Simulation summary

- Ge$_{4}$Ir in #152, Ca replacing Ir (CaIr), 1 in 6: r²SCAN mean distance from the doped site to its 8 nearest neighbours 3.176 Å, change in volume per atom 5.015 %
- reidite (zirconium(IV) silicate), Cu replacing Zr (CuZr), 1 in 8: r²SCAN (remark: doubtful: the cells may differ in a second way, such as a distortion that only some of them made, so their differences needn't come from the stated change) mean distance from the doped site to its 8 nearest neighbours 2.259 Å
- Bi$_{2}$SbSr$_{4}$ in #122, Ga replacing Sb (GaSb), 1 in 4: r²SCAN (remark: doubtful: a label or description may not fit the structure that was computed) mean distance from the doped site to its 8 nearest neighbours 3.515 Å
- tetragonal barium tungsten oxide, Sc replacing Ba (ScBa), 1 in 8: r²SCAN mean distance from the doped site to its 8 nearest neighbours 2.491 Å, change in volume per atom -4.241 %
- niobium tetratelluride (NbTe$_{4}$) in #15, Pb replacing Nb (PbNb), 1 in 6: GGA-PBEsol mean distance from the doped site to its 8 nearest neighbours 3.254 Å, change in volume per atom 4.898 %
- Ba2SrIn in P4/mmm, Sn substituting for In, 25% Sn: r²SCAN mean distance from the doped site to its 8 nearest neighbours 3.607 Å
- purple plague (gold dialuminide), Hf replacing Au (HfAu), 6.25% Hf: r²SCAN mean distance from the doped site to its 8 nearest neighbours 2.880 Å, change in volume per atom 0.704 %
- Bi$_{2}$O$_{6}$Ru in #12, Si replacing Bi (SiBi) (8-fold site), 1 in 8: r²SCAN (remark: doubtful: the result may have an error that comes from the set-up or the analysis) mean distance from the doped site to its 8 nearest neighbours 2.226 Å
- Cr2Mn3Al in P4/mmm, Cu substituting for Cr, 1 in 8: r²SCAN (remark: doubtful: the cells may be in different spin or electronic states, so their differences needn't come from the stated change) mean distance from the doped site to its 8 nearest neighbours 2.609 Å
- tetragonal lead(II) titanate in #99, Rh replacing Pb (RhPb), 1 in 8: r²SCAN (remark: doubtful: a label or description may not fit the structure that was computed) mean distance from the doped site to its 8 nearest neighbours 2.440 Å
- CsCl-type RuV, Cr replacing vanadium (Cr$_{V}$), 1 in 16: r²SCAN mean distance from the doped site to its 8 nearest neighbours 2.658 Å
- Li$_{3}$Na$_{5}$ in #229, Bi replacing Na (BiNa) (next to 8 Na), 1 in 20: r²SCAN mean distance from the doped site to its 8 nearest neighbours 3.267 Å
- indium monoantimonide (InSb) in #63, Co replacing In (CoIn) (site 1 of 2), 16.7% Co: r²SCAN (remark: doubtful: the cells may differ in a second way, such as a distortion that only some of them made, so their differences needn't come from the stated change) mean distance from the doped site to its 8 nearest neighbours 3.129 Å, change in volume per atom -3.540 %
- calcium difluoride (CaF$_{2}$) in #225, Ru replacing Ca (RuCa), 1 in 8: r²SCAN (remark: doubtful: the run may have ended in a false, metastable or unconverged electronic or spin state) mean distance from the doped site to its 8 nearest neighbours 2.357 Å
- Al$_{7}$Co$_{3}$Ni$_{4}$ in #99, Fe replacing Al (FeAl) (site 1 of 7), 7.14% Fe: r²SCAN (remark: doubtful: the cells may be in different spin or electronic states, so their differences needn't come from the stated change) mean distance from the doped site to its 8 nearest neighbours 2.462 Å, change in volume per atom 0.344 %
- NbReS4 in P-1, V substituting for Nb, 1 in 6: r²SCAN+D3(BJ) mean distance from the doped site to its 8 nearest neighbours 2.489 Å
- monoclinic dibarium titanate, Lu replacing Ba (LuBa) (8-fold site), 1 in 8: HSE mean distance from the doped site to its 8 nearest neighbours 2.429 Å, change in volume per atom -6.036 %
- fluorite-type CoSi2 in Fm-3m, Mo substituting for Co, 1 in 8: r²SCAN mean distance from the doped site to its 8 nearest neighbours 2.519 Å, change in volume per atom 2.983 %
- CdGe$_{2}$O$_{7}$Sn in #74, Cu replacing Cd (CuCd), 1 in 4: HSE (remark: doubtful: the cell's symmetry or starting geometry may have kept it from a lower structure) mean distance from the doped site to its 8 nearest neighbours 2.332 Å